TASK predicts that H_i near the SiO<sub>2</sub>/Si<sub>0.5</sub>Ge<sub>0.5</sub>(001) interface, Si<sub>0.5</sub>Ge<sub>0.5</sub> strained to Si (0.9 Å from interface 2 in a-SiO<sub>2</sub>, bonded to 1 O for q = +1 and to 1 Si for q = -1) (remark: one site in one model; shallow levels aren't counted; its rebonding leaves an atom further out short of a bond) has a most stable defect charge state with the Fermi energy at the valence-band maximum of Si<sub>0.5</sub>Ge<sub>0.5</sub> of 0.00 e and a stable charge state at the CBM of Si<sub>0.5</sub>Ge<sub>0.5</sub> of -1 e.